| Crystal | Symmetry | System | Method | Remark | ²⁹Si Fermi contact term [MHz] | Anisotropic ²⁹Si hyperfine constant b (A∥ = a + 2b) [MHz] |
|---|---|---|---|---|---|---|
| 4H-SiC | P63mc | Be on Si's site, 4H polytype, charge 0, spin 1, on the hexagonal site of Si, about Cs symmetry, nucleus: Si with 4 C at 1.87 to 1.90 Å, 1.87 Å from the atom with the most spin, mean of 2 alike, the higher in isotropic coupling's size of 2 such | HSE06 | the isotropic part lacks core polarization | 13.0 | -1.03 |